- an isolated pair of neutral Y and Ru atoms, lowest electronic state found, classical scattering by the repulsive part of the potential, Y striking Ru at rest, by laboratory energy: scalar-relativistic r2SCAN (remark: not checked against measurements) nuclear stopping power per unit atomic number density at 188 eV 414 eV Å², nuclear stopping power per unit atomic number density at 564 eV 837 eV Å², nuclear stopping power per unit atomic number density at 1880 eV 1610 eV Å², nuclear stopping power per unit atomic number density at 5639 eV 2530 eV Å²
- 4H-SiC in P63mc, As on Si's site next to a vacancy of Si, 4H polytype, charge -1, spin 1, on the quasi-cubic site of Si and the quasi-cubic site of Si, about C1 symmetry, nucleus: Si with 4 C at 1.83 to 1.90 Å, 1.83 Å from the atom with the most spin, the higher in isotropic coupling's size of 2 such: hybrid DFT (HSE06) (remark: the isotropic part lacks core polarization) eigenvalue of A(²⁹Si) closest to zero 16.6 MHz, ²⁹Si A-tensor principal component of second-largest magnitude 16.7 MHz, ²⁹Si principal hyperfine coupling constant of largest magnitude 17.2 MHz
- adsorbed Mo(NH)(PF₃) on β-phase Mo₂N(001) with a mixed Mo–N termination: rev-vdW-DF2 (remark: some starts fell apart, so it may be short-lived) largest F-P bond length inside the adsorbate 1.75 Å, Mo-N bond length of the adsorbed species 2.07 Å, N-H bond length of the adsorbed species 1.03 Å
- Si-I, selenium substitutional, charge +1, 1 unpaired electron, no free-carrier scattering, 1e20 defects/cm³: PBEsol (partly with r2SCAN force constants) + T-matrix and Boltzmann transport (remark: the same calculation in r2SCAN missed its lab check on dopants that give free carriers; leaves out scattering by the defect's spin or reorientation; from a small supercell, whose images affect the defect strongly) thermal conductivity (lattice part, 200 K) 95.6 W/(m K), thermal conductivity (lattice part, 400 K) 50.8 W/(m K), thermal conductivity (lattice part, 600 K) 35.3 W/(m K)
- the gas-phase ligand exchange TaI5 + BH3 → TaHI4 + BH2I: ωB97X-D3(BJ) ΔSr(T = 298 K, P = 1 bar) 30.1 J/(mol K), ΔZPE_rxn 3.1 kJ mol⁻¹
- gaseous Ir(EtCp)(CO)2, name: dicarbonyl(ethylcyclopentadienyl)iridium: ωB97M-V//ωB97X-D3(BJ) C 2p character of the excess-electron orbital in the relaxed anion 44 %, Ir 5d character of the excess-electron orbital in the relaxed anion 25 %, O 2p character of the excess-electron orbital in the relaxed anion 12 %, C 2s character of the excess-electron orbital in the relaxed anion 11 %, share of the attached electron's orbital in the relaxed anion not accounted for by the isolated atoms' occupied shells 8 %, root-mean-square radius of the excess electron's orbital at the optimized anion geometry 2.3 Å
- gaseous YCp2(OH): PBE0-D3(BJ) dipole moment 0.28 D, energy of the highest occupied molecular orbital -6.27 eV, calculated E_LUMO − E_HOMO 5.08 eV, zero-point energy (ZPE) 471.3 kJ mol⁻¹, standard molar entropy at 298 K 471 J/(mol K), strongest IR band position (harmonic) 793 1/cm
- polar orthorhombic (Pca21) Hf₀.₅Zr₀.₅O₂ with Ca on 3.12% of the cation sites and compensating vacancies on 1.56% of the O sites, (001) film at +3% biaxial strain, one quasi-random Zr16Hf15CaO63 cell, uniform polarization reversal with oxygen crossing the cation planes, through Pbcm: r2SCAN+rVV10 mean anion displacement relative to the cations 0.761 Å, path-averaged effective charge of an anion -2.09 e
- (100) 180° domain wall in orthorhombic Pca21 HfO₂, with the tetragonal pattern kept and the polar layers in register, at +1% biaxial strain across the polar axis: HSE06 on r2SCAN+rVV10 geometries (remark: not checked against measurements) calculated bandgap (of a single domain, on the supercell's k-mesh) 6.09 eV, calculated bandgap (with the walls, on the supercell's k-mesh) 5.99 eV, VBM position relative to the single-domain VBM 0.04 eV, CBM relative to the single-domain CBM -0.06 eV
- gaseous PdH, name: palladium monohydride: ωB97M-V//ωB97X-D3(BJ) spin degeneracy of the electronic ground state 2
- Sc-substituted wurtzite GaN (50% cation-site substitution), stress-free, one quasi-random Ga24Sc24N48 cell, lowest unconstrained path found for polarization reversal in 48 formula units: r2SCAN+rVV10 (remark: not checked against measurements) barrier height for polarization switching 53.7 meV per formula unit
- CHCHCHCO adsorbed on the Cu (111) facet: r2SCAN+rVV10//rev-vdW-DF2 (remark: the same calculation in rev-vdW-DF2 missed its lab check) formation energy (gas-phase references: CH₄, H₂O, H₂) 6.69 eV